| compound | symmetry | theory | formation energy referenced to the Cmcm phases of K$_2$LiSb and Cs$_2$LiSb [meV atom⁻¹] |
|---|---|---|---|
| Cs$_3$KLi$_2$Sb$_2$ (cesium potassium lithium antimonide) | Pm, No. 6 | DFT-PBEsol | 8.190 |